Computed values

bare TiN(100) surface, reaction [C2H2N3]* + MoCl5 → Cl* + [C2H2N3]MoCl4* at a full inhibitor layer of 1,2,4-triazole (bound by triazole → C2H2N3* + ½ H2; 5.6 per nm²), supercell area 1.78 nm², p_gas = 10 Pa
functional: transition-state theory on optB88-vdW//r2SCAN+rVV10
remark: not checked against measurements; from a constrained structure, not a true saddle; its electronic state is in doubt; with estimated vibrations
log10 of the forward rate constant from the adsorbed state (s⁻¹) at 400 °C: -24.5

HCl adsorbed on Ge(100)-(2×1), with one OH and one H on each dimer, and every OH on the same side of the row, coverage 0.78 per nm², intact
functional: RPA+rSE@PBEsol//r2SCAN+rVV10
remark: not checked against measurements; at best metastable, as a reacted form is lower in r2SCAN+rVV10
electronic adsorption energy ΔE_ads, exothermic negative: -0.37 eV

overlayer of chlorine adatoms on the ZrSi2(021) slab terminated by Si (bulk axes c < a < b), slab area 0.92 × 10⁻¹⁴ cm² per cell
functional: r2SCAN+rVV10//rev-vdW-DF2
remark: not checked against measurements; the surface itself rearranges; may be far too high, as forms that rebuild the surface were set aside
mean reaction energy per adsorbate for forming the adlayer from Cl2(g), at 9.8 nm⁻²: -2.19 eV
mean reaction energy per adsorbate for forming the adlayer from Cl2(g), at 10.9 nm⁻²: -2.11 eV

reaction Co(EtCp)2(g) + 4 SiH3Cl(g) → CoSi2(s) + 2 cyclo[C(CHCH3)CHCHCHCH](g) + 2 SiCl2(g) + 7 H2(g)
functional: rev-vdW-DF2
remark: this method missed its lab check, putting depositions too far uphill
ΔEel for the reaction: 2.85 eV
ΔG at 200 °C with each gas at 1 bar: -1.33 eV
ΔG at 300 °C with each gas at 1 bar: -2.09 eV
ΔG at 400 °C with each gas at 1 bar: -2.85 eV

amorphous gallium-zinc oxide (5:1 Ga:Zn), Ga atom (neighbours O at 1.86, 1.92, 1.92, 1.94 and 2.02 Å; nearest metal Ga at 2.82 Å; 4.04 Å from the defect) at interstitial H (charge 0; as H on metal; nearest metals Ga at 2.0 Å, Ga at 2.4 Å, Ga at 2.9 Å, Ga at 3.0 Å and Ga at 3.0 Å)
functional: HSE06 on r2SCAN geometries
remark: a learned potential made the glass; this method's Ga and In couplings were 30 to 70% too small in two measured radicals; the isotropic part lacks core polarization; this form is never the stable one in HSE06
⁶⁹Ga isotropic hyperfine coupling constant: 18.1 MHz
smallest-magnitude ⁶⁹Ga A-tensor principal value: 15.8 MHz
intermediate-magnitude principal value of the ⁶⁹Ga hyperfine tensor: 16.1 MHz
principal ⁶⁹Ga HFCC (largest in magnitude): 22.3 MHz

the transition state of the gas-phase reaction HfCp2Cl2 + cyclo[OSiH2OSiH2OSiH2] → Hf(OSiH2OSiH2OSiH2Cl)Cp2Cl, singlet path; second reactant: a molecular model of a siloxane ring of three Si; surface modeled: silica
functional: ωB97X-D3(BJ)
imaginary frequency ν‡ (absolute value): 92 cm⁻¹
q_Hirshfeld (first reactant fragment): 0.25 e

H-transfer step from adsorbed CH3CH2C(C)O to the Ru(10-15) surface, CH3CH2C(C)O* → CH3CHC(C)O* + H*
functional: RPBE//rev-vdW-DF2
remark: not checked against measurements
energy change of the surface reaction, each species adsorbed on its own: -0.40 eV

amorphous phase of InGaZnO4 (270 K/ps quench), O atom (bonded to 2 In, 1 Ga and 1 Zn; 3.55 Å from the defect) at an O vacancy (charge 0; the missing O was bonded to 2 In and 1 Zn; nearest metals Zn at 1.7 Å, In at 1.9 Å, In at 2.4 Å, Zn at 2.9 Å and Zn at 3.1 Å)
functional: HSE06 on r2SCAN geometries
remark: such values missed their lab check; a learned potential made the glass
nuclear quadrupole coupling constant C_Q of ¹⁷O: 3.19 MHz

yttrium-doped rocksalt Zn0.67Mg0.33O, dopant site fraction 4.17%, compensating cation-vacancy site fraction 2.08%, zero external stress, random alloy modelled by one Zn29Mg16Y2O48 SQS
functional: DFT-LDA
remark: the same calculation in r2SCAN+rVV10 missed its lab check
relative energy with respect to the wurtzite phase: 16.2 meV per formula unit

gas-phase fragmentation of InClBr2⁺ to Cl⁺ and neutral InBr2
functional: ωB97M-V//ωB97X-D3(BJ)
remark: not checked against measurements
0 K dissociation energy: 6.33 eV

otherwise H-covered Si(001)-2×1 with rebonded SB steps, reaction Si3H8(g) → Si2H5* + SiH3* (dissociative adsorption) at the two atoms of the upper terrace's last dimer (bare Si and bare Si), 4.73 nm² cell
functional: HSE06-D3(BJ)//r2SCAN+rVV10 with a CCSD(T) cluster correction
remark: not checked against measurements
reaction energy relative to the separated reactants: -2.68 eV

NiAl (CsCl structure) Σ3 (112)[1-10] STGB containing interstitial B, 1.24 at/nm² of solute
functional: RPBE
remark: not checked against measurements
segregation energy relative to the equivalent site in bulk NiAl (negative if bound), most stable site: -1.60 eV

SiH2(NMe2)2 adsorbed on fluorinated monoclinic HfO2(-111), with 18.3 F per nm², molecularly adsorbed at 0.76 per nm²
functional: HSE06-D3//r2SCAN+rVV10
remark: not checked against measurements; the surface is metastable, as it has a lower form; a bond of the surface opens
electronic adsorption energy ΔE_ads, exothermic negative: -1.35 eV

In-Ga-Zn oxide (amorphous, 1:1:4 metal atomic ratio), O atom (bonded to 1 In and 2 Zn; 3.86 Å from the defect) at an O vacancy holding one H (charge +1; as H on metal; the missing O was bonded to 1 Ga and 2 Zn; nearest metals Ga at 1.7 Å, Zn at 1.9 Å, Zn at 2.9 Å, Ga at 3.4 Å and Zn at 3.4 Å)
functional: r2SCAN meta-GGA
remark: such values missed their lab check; a learned potential made the glass
nuclear quadrupole coupling constant C_Q of ¹⁷O: -3.19 MHz
asymmetry parameter η of the electric field gradient tensor: 0.82

wurtzite aluminium nitride, C_N defect, overall spin moment 1 μB when the defect charge is +4, 0 μB when it is +3
functional: DD-r2SCAN
remark: it has rearranged away from the named sites; one charge is never the lowest (negative U); a lower electronic state was found; an unsure charge correction; such barriers missed their lab check, and real ones can be far lower
classical thermal barrier for hole capture from the 1D configuration-coordinate model, starting charge state +3: 0.03 eV
activation barrier for capture of a hole at charge +3, Marcus model: 0.02 eV

Mg in place of one W atom 4.4 Å below the W(110) surface
functional: BEEF-vdW on rescaled rev-vdW-DF2 geometries
remark: the same calculation in rev-vdW-DF2 missed its lab check on pure metals
substitution energy of Mg for W relative to bulk Mg and bulk W: 1.26 eV